GGA-PBEsol run on F diffusion along the coherent interface of W(001) with TiN(001), matched at 1:1 surface cells, rotated by 0°, TiN strained by 5.9% and 5.9% (remark: the same calculation in r2SCAN missed its lab check; an idealized interface) finished: E(substitutional F) − E(most stable F state there) = 1.02 eV